Within PET-OMat-S (machine-learned potential), Ni2GaSi (P4/mmm, #123) is found to have an elastic constant C44 of 47.09 GPa, a Poisson's ratio (Hill average) of 0.370, a longitudinal speed of sound in a polycrystal of 5.327 km/s, a transverse speed of sound in a polycrystal of 2.421 km/s and an elastic Debye temperature of 357.0 K.
CaRuPtSi2 (I-4m2, #119) was studied in MACE-MPA-0 (machine-learned potential), where its elastic constant C44 equals 53.46 GPa, its Poisson's ratio (Hill average) equals 0.298, its longitudinal speed of sound in a polycrystal equals 5.111 km/s, its transverse speed of sound in a polycrystal equals 2.743 km/s and its elastic Debye temperature equals 353.9 K.
LaZrAs2 (R-3m, #166) was studied in MACE-MPA-0 (machine-learned potential), where its elastic constant C44 equals 82.40 GPa, its Poisson's ratio (Hill average) equals 0.242, its longitudinal speed of sound in a polycrystal equals 5.087 km/s, its transverse speed of sound in a polycrystal equals 2.967 km/s and its elastic Debye temperature equals 338.5 K.
Ba2LiO2Br (R-3m, #166) was studied in SevenNet-0 (machine-learned potential), where its elastic constant C44 equals 10.40 GPa, its Poisson's ratio (Hill average) equals 0.374, its longitudinal speed of sound in a polycrystal equals 3.620 km/s, its transverse speed of sound in a polycrystal equals 1.624 km/s and its elastic Debye temperature equals 182.2 K.
CrFe4Pt (F-43m, #216) was studied in HSE, where its elastic constant C44 equals 74.34 GPa, its largest spin moment on one atom equals 3.800 μB, its Poisson's ratio (Hill average) equals 0.278, its longitudinal speed of sound in a polycrystal equals 5.137 km/s, its transverse speed of sound in a polycrystal equals 2.851 km/s and its elastic Debye temperature equals 394.4 K.
Within MACE-MPA-0 (machine-learned potential), Zr2NbRh (P4/mmm, #123) (remark: doubtful: the cell is unstable against strain in DFT) is found to have an elastic constant C44 of 33.01 GPa, a Poisson's ratio (Hill average) of 0.369, a longitudinal speed of sound in a polycrystal of 4.847 km/s, a transverse speed of sound in a polycrystal of 2.211 km/s and an elastic Debye temperature of 277.4 K.
Within PET-OMat-S (machine-learned potential), Ca2RhCuN (P4/mmm, #123) is found to have an elastic constant C44 of 26.41 GPa, a Poisson's ratio (Hill average) of 0.268, a longitudinal speed of sound in a polycrystal of 5.296 km/s, a transverse speed of sound in a polycrystal of 2.984 km/s and an elastic Debye temperature of 371.7 K.
InSnSb (P3m1, #156) was studied in SevenNet-0 (machine-learned potential), where its elastic constant C44 equals 22.74 GPa, its Poisson's ratio (Hill average) equals 0.270, its longitudinal speed of sound in a polycrystal equals 2.554 km/s, its transverse speed of sound in a polycrystal equals 1.433 km/s and its elastic Debye temperature equals 152.1 K.
Li4BaSb2 (R-3m, #166) was studied in PET-MAD-S 1.6 (machine-learned potential), where its elastic constant C44 equals 16.91 GPa, its Poisson's ratio (Hill average) equals 0.187, its longitudinal speed of sound in a polycrystal equals 3.896 km/s, its transverse speed of sound in a polycrystal equals 2.417 km/s and its elastic Debye temperature equals 272.2 K.
Within PET-OMAD-S (machine-learned potential), CdGaAsS (R3m, #160) is found to have an elastic constant C44 of 22.31 GPa, a Poisson's ratio (Hill average) of 0.312, a longitudinal speed of sound in a polycrystal of 4.335 km/s, a transverse speed of sound in a polycrystal of 2.265 km/s and an elastic Debye temperature of 262.9 K.
Sc2Ir3Zn (P-3m1, #164) was studied in PET-OMat-S (machine-learned potential), where its elastic constant C44 equals 44.92 GPa, its Poisson's ratio (Hill average) equals 0.351, its longitudinal speed of sound in a polycrystal equals 4.321 km/s, its transverse speed of sound in a polycrystal equals 2.069 km/s and its elastic Debye temperature equals 275.7 K.
Within PET-MAD-S 1.6 (machine-learned potential), MgHg3SeTe3 (R3m) is found to have an elastic constant C44 of 9.96 GPa, a Poisson's ratio (Hill average) of 0.359, a longitudinal speed of sound in a polycrystal of 2.908 km/s, a transverse speed of sound in a polycrystal of 1.365 km/s and an elastic Debye temperature of 141.9 K.
Within vdW-DF2, Zn6ZrO8 (Fm-3m) is found to have an elastic constant C44 of 52.48 GPa, a Poisson's ratio (Hill average) of 0.368, a longitudinal speed of sound in a polycrystal of 5.330 km/s, a transverse speed of sound in a polycrystal of 2.434 km/s and an elastic Debye temperature of 357.3 K.
ordered ZnSe0.5Te0.5 (P3m1, #156) was studied in Stillinger-Weber (force field), where its elastic constant C44 equals 22.78 GPa, its Poisson's ratio (Hill average) equals 0.322, its longitudinal speed of sound in a polycrystal equals 4.511 km/s, its transverse speed of sound in a polycrystal equals 2.314 km/s and its elastic Debye temperature equals 262.0 K.
Ga4SnSb2S (I-42m, #121) was studied in GGA-PBEsol, where its elastic constant C44 equals 36.31 GPa, its Poisson's ratio (Hill average) equals 0.262, its longitudinal speed of sound in a polycrystal equals 4.115 km/s, its transverse speed of sound in a polycrystal equals 2.337 km/s and its elastic Debye temperature equals 259.1 K.
Within PET-MAD-S 1.6 (machine-learned potential), TiRu5Al4 (P4/mmm, #123) is found to have an elastic constant C44 of 101.2 GPa, a Poisson's ratio (Hill average) of 0.281, a longitudinal speed of sound in a polycrystal of 6.407 km/s, a transverse speed of sound in a polycrystal of 3.537 km/s and an elastic Debye temperature of 492.7 K.
Within MACE-MPA-0 (machine-learned potential), Sc2MgO4 (R3m, #160) is found to have an elastic constant C44 of 60.52 GPa, a Poisson's ratio (Hill average) of 0.323, a longitudinal speed of sound in a polycrystal of 7.743 km/s, a transverse speed of sound in a polycrystal of 3.959 km/s and an elastic Debye temperature of 569.7 K.
Au2Cu3 (R-3m, #166) was studied in EAM (force field), where its elastic constant C44 equals 26.20 GPa, its Poisson's ratio (Hill average) equals 0.374, its longitudinal speed of sound in a polycrystal equals 3.701 km/s, its transverse speed of sound in a polycrystal equals 1.659 km/s and its elastic Debye temperature equals 226.8 K.
Within MACE-MPA-0 (machine-learned potential), YZr2N3 (P-3m1) is found to have an elastic constant C44 of 137.3 GPa, a Poisson's ratio (Hill average) of 0.245, a longitudinal speed of sound in a polycrystal of 7.597 km/s, a transverse speed of sound in a polycrystal of 4.415 km/s and an elastic Debye temperature of 620.7 K.
Within MACE-MPA-0 (machine-learned potential), Zr3C2N (P-3m1, #164) is found to have an elastic constant C44 of 188.6 GPa, a Poisson's ratio (Hill average) of 0.219, a longitudinal speed of sound in a polycrystal of 8.693 km/s, a transverse speed of sound in a polycrystal of 5.214 km/s and an elastic Debye temperature of 733.4 K.
MoRu2Ni (P-6m2, #187) was studied in SevenNet-l3i5 (machine-learned potential), where its elastic constant C44 equals 31.80 GPa, its Poisson's ratio (Hill average) equals 0.404, its longitudinal speed of sound in a polycrystal equals 5.373 km/s, its transverse speed of sound in a polycrystal equals 2.158 km/s and its elastic Debye temperature equals 303.9 K.
BaGaGeF (P4/nmm, #129) was studied in SevenNet-0 (machine-learned potential), where its elastic constant C44 equals 14.87 GPa, its Poisson's ratio (Hill average) equals 0.355, its longitudinal speed of sound in a polycrystal equals 3.326 km/s, its transverse speed of sound in a polycrystal equals 1.577 km/s and its elastic Debye temperature equals 185.9 K.
Within EAM (force field), Pd5Au2Cu (I4/mmm, #139) is found to have an elastic constant C44 of 64.09 GPa, a Poisson's ratio (Hill average) of 0.386, a longitudinal speed of sound in a polycrystal of 4.129 km/s, a transverse speed of sound in a polycrystal of 1.781 km/s and an elastic Debye temperature of 243.1 K.
LaCa4Mg (P4/mmm, #123) was studied in SevenNet-0 (machine-learned potential), where its elastic constant C44 equals 9.36 GPa, its Poisson's ratio (Hill average) equals 0.327, its longitudinal speed of sound in a polycrystal equals 3.495 km/s, its transverse speed of sound in a polycrystal equals 1.772 km/s and its elastic Debye temperature equals 175.7 K.